Formula  Space group  Theory  Result  observed
Rb3I2  R32  HSE  theoretical band-gap energy 0.08 eV  -
HgS  C2/c  r2SCAN+rVV10  magnetic moment per atom 0.00 Bohr magnetons per atom  -
BNiO<sub>3</sub>  #148  r2SCAN+U  mass density 4.67 g/cm3  -
CaVO2  R-3m  r²SCAN  mass density 4.46 g/cm3; E<sub>hull</sub> (compound itself excluded from the hull) 27 meV/atom; cohesive energy of the solid 5.83 eV/atom  -
thallium(I) hexafluoroantimonate  #225  r²SCAN  mass density 3.57 g/cm3; E<sub>hull</sub> (compound itself excluded from the hull) 35 meV/atom; cohesive energy of the solid 3.68 eV/atom  -
Ta2O5  I41/amd  r²SCAN  mass density 7.60 g/cm3; E<sub>hull</sub> (compound itself excluded from the hull) -109 meV/atom; cohesive energy of the solid 7.39 eV/atom  Ta2O5 (phase not stated): density 8.2 g/cm³ (given as specific gravity); Ta2O5 (rhombic): cohesive energy 7.1745 eV per atom (0 K)
PbZrF8  Pc  r2SCAN+rVV10  mass of F<sub>2</sub> liberated in step 1 per unit mass of starting material 4.2 %  -
LiMgNaO<sub>2</sub>  #156  HSE  theoretical E<sub>g</sub>^dir 4.64 eV  -
Ba<sub>2</sub>BrCl<sub>2</sub>Te  #139  HSE  theoretical E<sub>g</sub>^dir 2.45 eV  -
FLi<sub>7</sub>N<sub>2</sub>  #8  HSE  magnetic moment per atom 0.00 Bohr magnetons per atom  -
Ni3O4(OH)2  P-1  r2SCAN+rVV10  largest site-resolved magnetic moment 0.87 Bohr magnetons; magnetization 0.24 T; absolute DOS spin polarization at E<sub>F</sub> 100 %; energy by which FM order is favored over the best competing order 4 meV per magnetic atom  -
Rb<sub>3</sub>Se<sub>4</sub>V  #62  r2SCAN+rVV10  volume per atom 33.1 Å^3/atom  -
Nb<sub>2</sub>NiOs<sub>5</sub>  #123  r²SCAN  magnetic moment per atom 0.00 Bohr magnetons per atom  -
AlOs<sub>2</sub>W  #225  r²SCAN  bulk elastic modulus 310 GPa  -
BiO<sub>4</sub>Os  #15  r2SCAN+rVV10  mass density 10.34 g/cm3; E<sub>hull</sub> (compound itself excluded from the hull) -22 meV/atom; cohesive energy of the solid 5.05 eV/atom  -
CsTlTe2  I4/mcm  GGA-PBE  magnetic moment per atom 0.00 Bohr magnetons per atom  -